[transition-state theory on rev-vdW-DF2//r²SCAN+rVV10] clean Si(001)-(2×1) under −3.0% biaxial strain, reaction Si2H6(g) → SiH3* + SiH3* (dissociative adsorption; the two halves go to facing atoms of two dimer rows) at whichever two nearby dimer atoms give the lowest path (bare Si and bare Si), 2.22 nm² supercell (remark: r2SCAN+rVV10 missed its lab check on barriers; a state with two lone dangling bonds may have a lower, spin-polarized form): log k (base 10, s⁻¹) referenced to the adsorbed state, T = 800 °C = 9.7, log k (base 10, s⁻¹) referenced to the adsorbed state, T = 1000 °C = 10.1